| Compound | Space group | Functional | Result |
|---|---|---|---|
| uranophane (CaU2Si2O10(OH)2·5H2O) | P2_1 | r2SCAN | EFG tensor eigenvalue V_zz for Ca -0.53 ×10²¹ V/m²; EFG asymmetry parameter η at the Ca site 0.98; magnitude of C_Q(Ca) 0.525 MHz; highest ν_NQR(Ca) 0.101 MHz |
| Pt5 Zr1 | Cmmm | r2SCAN | EFG tensor eigenvalue V_zz for Zr 1.97 ×10²¹ V/m²; EFG asymmetry parameter η at the Zr site 0.69; magnitude of C_Q(Zr) 8.40 MHz; highest ν_NQR(Zr) 2.34 MHz |